Calculated properties

We ran DFT (r2SCAN) on the Ge 3d core level of Zr5Ge4 (P41212) (reference: germanium, in space group 227) and found that its binding energy from the Fermi level is 28.29 eV, its binding energy shift is -1.07 eV, its initial state part of the shift is -0.82 eV and its screening part of the shift is -0.25 eV. We ran hybrid DFT (HSE06) on the XPS C 1s signal of ζ-Fe2N-type CW₂ and found that its binding energy from the Fermi level is 283.48 eV. When the XPS Fe 2p signal of D03 Co₃Fe (reference: LaFePO, in space group 129) is calculated with DFT (r2SCAN), the binding energy from the Fermi level is 707.62 eV, the binding energy shift is 0.82 eV, the initial state part of the shift is 0.67 eV and the screening part of the shift is 0.15 eV. When the XPS Zr 3d5/2 signal of C16 FeZr₂ is calculated with hybrid DFT (HSE06), the binding energy from the Fermi level is 177.32 eV. We ran DFT (r2SCAN) on the XPS Au 4f signal of Au₂Zr (I4/mmm, no. 139) (reference: gold, in space group 225) and found that its binding energy from the Fermi level is 85.14 eV, its binding energy shift is 1.14 eV, its initial state part of the shift is 1.18 eV and its screening part of the shift is -0.04 eV. We ran hybrid DFT (HSE06) on the XPS Ga 2p3/2 signal of GaNb₅Sb₂ (I4/mcm, no. 140) and found that its binding energy from the Fermi level is 1113.16 eV. When the Al 2p core level of Al7C3N3 (P63mc) (reference: aluminium, in space group 225) is calculated with DFT (r2SCAN), the binding energy from the Fermi level is 73.34 eV, the binding energy shift is 0.64 eV, the initial state part of the shift is -0.46 eV and the screening part of the shift is 1.10 eV. When the XPS W 4f signal of Ru₇W (P6̄m2, no. 187) (reference: tungsten, in space group 229) is calculated with DFT (r2SCAN), the binding energy from the Fermi level is 31.15 eV, the binding energy shift is -0.25 eV, the initial state part of the shift is -0.13 eV and the screening part of the shift is -0.12 eV. When the XPS Ca 2p signal of pyrochlore Ca₂Ir₂O₇ (reference: calcium, in space group 225) is calculated with DFT (r2SCAN), the binding energy from the Fermi level is 343.47 eV, the binding energy shift is -2.73 eV, the initial state part of the shift is -4.62 eV and the screening part of the shift is 1.89 eV. We ran DFT (r2SCAN) on the XPS Te 3d signal of Bi₈Te₉ (R3̄m, no. 166) (reference: NiTe2, in space group 164) and found that its binding energy from the Fermi level is 572.81 eV, its binding energy shift is 0.19 eV, its initial state part of the shift is -0.23 eV and its screening part of the shift is 0.42 eV. When the XPS Ni 2p signal of Ag₇F₁₂Ni (R3̄, no. 148) (reference: NiAl, in space group 221) is calculated with DFT (r2SCAN), the binding energy from the Fermi level is 853.27 eV, the binding energy shift is 0.47 eV, the initial state part of the shift is -0.58 eV and the screening part of the shift is 1.04 eV. When the Ti 2p core level of Ti3NbN4 (Pm-3m) (reference: titanium, in space group 194) is calculated with DFT (r2SCAN), the binding energy from the Fermi level is 454.75 eV, the binding energy shift is 0.95 eV, the initial state part of the shift is 1.15 eV and the screening part of the shift is -0.20 eV. We ran hybrid DFT (HSE06) on the XPS Mn 2p3/2 signal of Mn₂NdSi₂ (I4/mmm, no. 139) and found that its binding energy from the Fermi level is 637.70 eV. We ran DFT (r2SCAN) on the XPS Rh 3d signal of L12 Rh₃Ti (reference: rhodium, in space group 225) and found that its binding energy from the Fermi level is 306.97 eV, its binding energy shift is -0.23 eV, its initial state part of the shift is -0.42 eV and its screening part of the shift is 0.19 eV. When the XPS Pd 3d signal of Pd₂Ti (I4/mmm, no. 139) (reference: palladium, in space group 225) is calculated with DFT (r2SCAN), the binding energy from the Fermi level is 336.20 eV, the binding energy shift is 1.12 eV, the initial state part of the shift is 0.58 eV and the screening part of the shift is 0.54 eV. When the XPS Sb 3d signal of Sb₈Te₉ (R3̄m, no. 166) (reference: antimony, in space group 166) is calculated with DFT (r2SCAN), the binding energy from the Fermi level is 528.75 eV, the binding energy shift is 0.55 eV, the initial state part of the shift is 0.35 eV and the screening part of the shift is 0.20 eV. When the XPS Zn 2p signal of NTi₂Zn (R3̄m, no. 166) (reference: zinc, in space group 194) is calculated with DFT (r2SCAN), the binding energy from the Fermi level is 1021.08 eV, the binding energy shift is -0.72 eV, the initial state part of the shift is -0.59 eV and the screening part of the shift is -0.13 eV. We ran DFT (r2SCAN) on the XPS C 1s signal of AlCV₂ MAX phase (reference: graphite, in space group 194) and found that its binding energy from the Fermi level is 282.48 eV, its binding energy shift is -1.92 eV, its initial state part of the shift is -0.77 eV and its screening part of the shift is -1.15 eV. When the XPS Pd 3d signal of atokite (Pd₃Sn) (reference: palladium, in space group 225) is calculated with DFT (r2SCAN), the binding energy from the Fermi level is 335.78 eV, the binding energy shift is 0.70 eV, the initial state part of the shift is 0.02 eV and the screening part of the shift is 0.68 eV. When the XPS B 1s signal of B₃Ru₇ (P6₃mc, no. 186) (reference: ZrB2, in space group 191) is calculated with DFT (r2SCAN), the binding energy from the Fermi level is 187.96 eV, the binding energy shift is 0.06 eV, the initial state part of the shift is 0.32 eV and the screening part of the shift is -0.26 eV. When the XPS Hf 4f7/2 signal of FeB-type HfSi is calculated with hybrid DFT (HSE06), the binding energy from the Fermi level is 14.49 eV. We ran DFT (r2SCAN) on the XPS Sn 3d signal of ε-Cu₃Sn (Cmcm, no. 63) (reference: white tin, in space group 141) and found that its binding energy from the Fermi level is 485.15 eV, its binding energy shift is 0.25 eV, its initial state part of the shift is 0.08 eV and its screening part of the shift is 0.17 eV. We ran DFT (r2SCAN) on the Ta 4f core level of C15 TaV2 (Fd-3m) (reference: tantalum, in space group 229) and found that its binding energy from the Fermi level is 21.76 eV, its binding energy shift is 0.16 eV, its initial state part of the shift is 0.05 eV and its screening part of the shift is 0.11 eV. When the Ti 2p core level of AlTi3N4 (Pm-3m) (reference: titanium, in space group 194) is calculated with DFT (r2SCAN), the binding energy from the Fermi level is 454.76 eV, the binding energy shift is 0.96 eV, the initial state part of the shift is 1.15 eV and the screening part of the shift is -0.19 eV.